| crystal | symmetry | system | method | remark | result |
|---|---|---|---|---|---|
| Nb2IrPdSi2 | Pmc21 | (010) surface, 7.3 Å film | DFT-PBEsol | - | surface energy 2.90 J/m^2 |
| In3Sr2 | #43 | neutral strontium-site vacancy, 30-atom host supercell, In-rich regime | optB88-vdW | doubtful: it includes the strain energy of another functional's geometry | ΔE_f 1.24 eV |
| Cs2Sb | #62 | neutral cesium-site vacancy (11-fold site), 48 atoms per supercell | revPBE0 | doubtful: the result may have an error that comes from the set-up or the analysis | maximum atom-resolved spin moment 0.205 μ_B |
| Ge2Ni4Si2Ti3 | #12 | gold atom occupying a nickel lattice site, 1 out of 12 | DFT-PBEsol | - | energy of substitution 1.57 eV |
| Hf3S9TeZr2 | - | bismuth atom occupying a sulfur lattice site (site 3 of 9) in a sheet, 1 out of 18 | DFT-PBEsol | doubtful | work function φ 5.21 eV |
| RuTaV2 | #216 | neutral vanadium-site vacancy (next to 4 Ta and 4 V), 32 atoms per supercell | DFT-HSE06 | - | electronic DOS in a window of about ±0.4 eV centered on the Fermi energy 0.644 states/eV per atom |
| SnYbZn | #186 | (10-10) facet, 11.9 Å thick | SOGGA | doubtful | electronic DOS in a window of about ±0.2 eV centered on the Fermi energy 0.463 states/eV per atom |
| NiPt5 | #189 | (10-10) facet, 4.1 Å thick | DFT-PBEsol | - | surface energy 2.33 J/m^2 |